Task: estimate the r2SCAN+rVV10 result for the band of the rock of CH3 bonded to three Mo (the higher in wavenumber of 2 such; one mode per cell) at the reacting site after the step Pt(MeCp)Me3 → Pt(MeCp)Me2* + Me* on clean Mo(110) surface (1.1 nm² cell) (remark: such values missed their lab check in r2SCAN+rVV10; other bonds also changed, which the equation doesn't show; the product may have lower forms).
Answer: harmonic frequency ω 676 1/cm and harmonic frequency with H replaced by D 503 1/cm

Q: What does HSE06 (partly with r2SCAN force constants) + T-matrix and Boltzmann transport give for an In substitutional on C in zinc-blende carborundum (charge +1, 2 unpaired electrons, no free-carrier scattering) (remark: the same calculation in r2SCAN missed its lab check on dopants that give free carriers; the defect's scattering is probably a little low; leaves out scattering by the defect's spin or reorientation; may not be converged in the phonon mesh; rough, as its electronic state depends on the k-points)?
A: The 300 K lattice thermal conductivity at a defect density of 1E17 cm-3 is 535 W m⁻¹ K⁻¹, the phonon thermal conductivity at 300 K and a defect density of 1 × 10¹⁸ cm⁻³ is 496 W m⁻¹ K⁻¹, the 300 K lattice thermal conductivity at a defect density of 1E19 cm-3 is 346 W m⁻¹ K⁻¹ and the κL at 300 K with 1 × 10²⁰ defects/cm³ is 140 W m⁻¹ K⁻¹.